- YPdAs2 (P4/nmm), (100) surface, 12.0 Å film: r²SCAN+D3(BJ) (remark: doubtful: the cells may differ in a second way, such as a distortion that only some of them made, so their differences needn't come from the stated change) E$_{surf}$ 1.36 J m⁻²
- manganese thiochromite (MnCr$_2$S$_4$) (P$\bar{1}$), neutral point defect $\mathrm{V_{Cr}}$, supercell size: 28 atoms: PBEsol (remark: doubtful: the moment doesn't fit the electron count, so bands are partly filled on this k-mesh) total spin moment m$_s$ of the cell 2.314 Bohr magnetons, largest atomic spin magnetic moment 3.441 Bohr magnetons
- CsRbCdSnTe$_4$ (I222): LDA effective mass of electrons 0.37 mₑ
- scandium dioxide (ScO$_2$) (C2/m), point defect $\mathrm{Lu_{Sc}}$, 1 in every 8 substituted: DD-r²SCANH theoretical maximum gap around the Fermi energy 6.161 eV, theoretical electronic gap between occupied and empty levels 6.161 eV
- CaScNi$_2$Al$_4$ (Amm2), point defect $\mathrm{Na_{Ca}}$, 1 in every 4 substituted: r²SCAN unit cell dimension a 6.891 angstrom, unit-cell parameter b 4.008 angstrom, lattice parameter c 9.718 angstrom, ⟨d⟩ from the doped site to its 13 NNs 3.049 angstrom, ΔV$_{atom}$/V$_{atom}$ -0.957 %
- Co$_2$Cu$_3$Al$_2$ (R3m), (11$\bar{2}$0) slab, thickness t = 3.9 Å: PBEsol+DMFT theoretical energy band gap 0.00 eV
- La$_2$Ru$_4$AlIn$_3$B$_2$ (I4mm): OFR2 ΔH$_f$ -0.49 eV atom⁻¹
- lanthanum vanadate (LaVO$_4$) (P4/nbm), (100) slab, thickness t = 11.5 Å: r²SCAN+rVV10 valence band maximum below the vacuum level 7.25 eV
- BaPbHfZrO6 (Cm): LDA (remark: doubtful) hole effective mass (harmonic mean over directions) 1.302 mₑ
- TaSi3C4 (Amm2), neutral Si vacancy (site 1 of 2), 32-atom cell, from the pure elements: SevenNet-0 (machine-learned potential) defect formation energy 5.49 eV
- Hf$_2$ZrTiSe$_8$, atomically thin sheet: HSE06 electron affinity χ 5.03 eV
- Mo$_2$Ge$_3$ (C2/m), (100) slab, thickness t = 11.1 Å: PBEsol E$_{surf}$ 1.33 J m⁻²
- AlTaNbW$_5$ (Pm): r²SCAN DOS within ~0.4 eV of E$_F$ 0.590 states/eV per atom, Hill-averaged shear modulus G$_H$ 104.2 GPa, aggregate Young's modulus Y (VRH) 275.1 GPa, mixing energy relative to AlTa$_2$W$_5$ and AlNb$_2$W$_5$ in the Pm structure 1.268 meV per atom, polycrystalline Poisson's ratio ν (Hill average) 0.319, longitudinal wave velocity of the polycrystalline aggregate 5.022 km/s
- Nb (Fd-3m): optB88-vdW DOS within ~0.4 eV of E$_F$ 1.080 states/eV per atom
- AuCu2Sn4 (R-3m): r²SCAN DOS within ~0.2 eV of E$_F$ 0.372 states/eV per atom
- Pt$_4$SSe$_5$Te$_2$ (P3m1), point defect $\mathrm{Cl_{Se}}$ (site 1 of 5), 1 in every 15 substituted: HSE03 DOS within ~0.4 eV of E$_F$ 0.262 states/eV per atom
- WMoSi$_2$C$_4$ (P3m1): r²SCAN unit cell dimension a 3.097 angstrom, lattice parameter c 11.06 angstrom, calculated density 6.941 g/cm3, mean nearest-neighbour distance 1.921 angstrom, shortest interatomic distance d$_{min}$ 1.881 angstrom
- La5Rh2Ge (Fmmm), neutral La-on-Rh antisite, 32-atom cell: BEEF-vdW DOS within ~0.4 eV of E$_F$ 1.054 states/eV per atom
- MnFe5Ni4 (Pmmm): SevenNet-0 (machine-learned potential) average volume per atom 10.9 Å³ per atom
- W$_2$Mo (C2/m), point defect $\mathrm{Ta_{W}}$ (next to 6 Mo and 2 W), 1 in every 16 substituted: vdW-DF-C09 (remark: doubtful: it includes the strain energy of another functional's geometry) energy of substitution -0.55 eV
- Fr$_4$Mg$_2$SeS$_3$ (Cm): r²SCAN average volume per atom 36.2 Å³ per atom
- Gd2S3-type yttrium(III) oxide (Pnma): MN12-SX theoretical energy band gap 4.44 eV [lab value: Y2O3 (Ia-3): band gap 5.6 eV (approximate value)]
- Au2Al (Pnma), (100) surface, 6.8 Å film: HSE06 theoretical energy band gap 0.00 eV [lab value: bulk Au2Al (phase not stated): band gap 0 eV (metallic, no gap)]
- cesium hexachloroselenate (Cs$_2$SeCl$_6$) (Fm$\bar{3}$m), neutral point defect $\mathrm{Se_{i}}$, 36-atom cell, μ$_i$ = μ$_i$(pure element): r²SCAN+D3(BJ)-ATM (remark: doubtful: it includes the strain energy of another functional's geometry) defect formation energy 1.03 eV
- Hf$_3$Ge (P1), neutral point defect $\mathrm{Hf_{i}}$, supercell size: 32 atoms: rev-vdW-DF2 DOS within ~0.4 eV of E$_F$ 0.758 states/eV per atom
- LiFeTi$_2$O$_6$ (R3), neutral point defect $\mathrm{V_{O}}$ (site 2 of 2), supercell size: 40 atoms: DD-r²SCANH (remark: not the ground state) theoretical electronic gap between occupied and empty levels 0.541 eV, total spin moment m$_s$ of the cell 18 Bohr magnetons, largest atomic spin magnetic moment 4.133 Bohr magnetons
- Ca3Ir2Ga (R-3c), neutral Ir interstitial, 24-atom cell: TM DOS within ~0.4 eV of E$_F$ 0.504 states/eV per atom
- Y$_2$PdGa$_7$ (P4mm), neutral point defect $\mathrm{V_{Y}}$ (next to 16 Ga), supercell size: 30 atoms: r²SCAN+D3(BJ)-ATM DOS within ~0.4 eV of E$_F$ 0.300 states/eV per atom
- Bi$_2$Sb$_2$S$_3$Te$_3$, atomically thin sheet: PBEsol+D3(BJ) electron affinity χ 4.86 eV
- Li$_2$FeBr$_4$ (Cmmm), point defect $\mathrm{Ga_{Fe}}$, 1 in every 4 substituted: MACE-MPA-0 (machine-learned potential) energy of substitution -0.67 eV
- La2Ir4CuGa3 (P-4m2), neutral Ga-on-Ir antisite (site 1 of 3), 30-atom cell: r²SCAN DOS within ~0.4 eV of E$_F$ 0.449 states/eV per atom
- FeIr$_2$Co$_4$ (Amm2): SevenNet-0 (machine-learned potential) compression modulus 224 GPa